Computed values

We ran r2SCAN meta-GGA on the NdZnSn (10-14) surface (P6_3/mmc) (terminated by Zn over Sn) and found that its surface energy per unit area is 1.10 J/m².
We ran r2SCAN meta-GGA on the (101) surface of MgCuAs (P4/nmm) (ending in Mg over Cu) and found that its surface energy per unit area is 0.85 J/m².
We ran r2SCAN meta-GGA on the (100) surface of YGaF6 (Fm-3m) (ending in F over YGaF4) and found that its surface energy per unit area is 0.71 J/m².
When the NbVO4 (010) surface (C2/m) (terminated by half a plane of NbVO4 over NbVO4) is calculated with r²SCAN+U, the surface energy per unit area is 1.00 J/m².
When the GaCrTeO6 (110) surface (P4_2nm) (terminated by 3 O over Ga2Cr2Te2O6) is calculated with r²SCAN+U, the surface energy per unit area is 1.24 J/m².
We ran r2SCAN meta-GGA on the orthorhombic Y2Mo3O12 (010) surface (Pbcn) (terminated by 2 O over 2 O, Mo and 2 Mo) and found that its surface energy per unit area is 0.60 J/m².
When the CsUO2(SeO3)Cl (010) surface (P2_1/c) (terminated by Cl over O, O, USe, 2 O and O) is calculated with r2SCAN meta-GGA, the surface energy per unit area is 0.26 J/m².
We ran r2SCAN meta-GGA on the La6Sn3O2 (001) surface (I4/mmm) (terminated by La over Sn) and found that its surface energy per unit area is 0.54 J/m².
When the (10-1) surface of Sc2(SeO3)(SeO4)(TeO3) (P2_1/c) (terminated by half a plane of O over O, O, half a plane of O, 2 O, SeTe, O, Sc2O2, Se2O2, Sc2O2, O, SeTe, 2 O and 2 O) is calculated with r2SCAN meta-GGA, the surface energy per unit area is 0.52 J/m².
When the Mg4TeSe2S (114) surface (P-4m2) (terminated by Mg2Se over TeS) is calculated with r²SCAN+rVV10, the surface energy per unit area is 0.59 J/m².
We ran r2SCAN meta-GGA on the NaLaTiO4 (102) surface (P4/nmm) (terminated by Na over O) and found that its surface energy per unit area is 1.15 J/m².
We ran r2SCAN meta-GGA on the (10-14) surface of SrZn(CO3)2 (R-3) (ending in O over O and C) and found that its surface energy per unit area is 0.43 J/m².